Calculated properties

When a C atom (bonded to 3 H and N; C-N 1.45 Å; one of 3 alike) of intact adsorbed Hf(NEtMe)4 on dried amorphous SiO2, with strained, exposed Si and 1.4 free OH per nm² (coverage 0.69 per nm²) is calculated with HSE06 ΔSCF on r2SCAN+rVV10 geometries (remark: not checked against measurements; one small patch, and a learned potential made the glass; the surface is metastable, as it has a lower form; at best metastable, as a reacted form is lower), the E_B(C 1s) − E_B(C 1s of C bonded to 3 H and one N in gaseous TEMAH) is 0.34 eV.